{"compound": "Au₂AgIn", "space_group": "Amm2", "method": "DFT-r2SCAN", "density ρ [g/cm^3]": 13.90, "mean NN distance [Å]": 2.897, "lattice parameter a [Å]": 4.750, "b-axis lattice constant [Å]": 5.935, "unit-cell edge length c [Å]": 10.46, "⟨dNN⟩ (In site, 12-fold coordination) [Å]": 2.969}
{"compound": "cubic Laves phase HfCo₂", "system": "spins alternating (001) planes", "method": "DFT-PBE", "density ρ [g/cm^3]": 12.25, "mean NN distance [Å]": 2.561}